Compound; Symmetry; Functional; Formation energy [eV/atom]; experiment
Cs₂Hg₂ZnTe₄; Ibam, #72; r2SCAN+rVV10; -0.71; -
Na₂Si₂O₅; P2₁/c, #14; r2SCAN; -2.73; formation enthalpy = -2473.6 kJ/mol (monoclinic, 298 K)
BaBi2O6; P-31m; r2SCAN; -1.50; -
Cr3Si-type Mo₃Si; -; r2SCAN; -0.33; formation enthalpy = -27.82 kcal/mol, or -0.3016 eV/atom (298 K)
Na2S3; Cmcm; r2SCAN+rVV10; -0.77; Na2S3 (phase not stated): formation enthalpy = -103.4 kcal/mol (298 K)
SrY₃Te₄; I4/mmm, #139; r2SCAN+rVV10; -1.62; -
Pr₂ZnSb₄; P4̄m2, #115; r2SCAN; -0.88; -
Ag₃Ir₅S₉; P31m, #157; HSE06; -0.44; -
Ca₂BeSi₃; P6/mmm, #191; r2SCAN; -0.47; -
Tc₄Os₄CN; P3m1, #156; r2SCAN; -0.09; -
NbV₂O₃; P4/mmm, #123; r2SCAN; -2.18; -
Nb₆GaAs; Pm3̄, #200; r2SCAN+rVV10; -0.35; -
MgIn₃GeP₅; C222₁, #20; HSE06; -0.35; -
HfMoTc2; Fm-3m; r2SCAN; -0.32; -
BaTaO₂N; Pmc2₁, #26; r2SCANh; -2.67; -
Gd3BiTi4O14; P21; r2SCAN+U; -3.33; -